{"compound": "HfTi3O8", "space_group": "Cm", "system": "-1% biaxial strain in the (100) plane", "method": "mBJ", "calculated energy band gap [eV]": 3.4}
{"compound": "CTe2 (carbon ditelluride)", "space_group": "Pa-3, no. 205", "method": "HSE06", "calculated energy band gap [eV]": 1.8}
{"compound": "Zr3Fe2Cu", "space_group": "Cmmm", "method": "PBEsol", "calculated energy band gap [eV]": 0.0}
{"compound": "BaSrYNbO6", "space_group": "I-4, no. 82", "method": "PBEsol", "calculated energy band gap [eV]": 3.4}
{"compound": "K2CAs2", "space_group": "I4/mmm, no. 139", "method": "HSE06", "calculated energy band gap [eV]": 1.9}
{"compound": "A-lanthana", "system": "sheared by +2.4% between the [0001] and [1-100] axes", "method": "HSE06", "calculated energy band gap [eV]": 5.3, "observed": "unstrained La2O3 (hexagonal, P-3m1): band gap 5.8 eV"}
{"compound": "Si2SO3", "space_group": "P1", "system": "P1 order with 42% unlike pairs", "method": "evGW@r2SCAN", "calculated energy band gap [eV]": 7.9}
{"compound": "Au2AsBi", "space_group": "I-42d", "system": "on the lattice of Tl2AsBi", "method": "PBEsol", "calculated energy band gap [eV]": 0.0}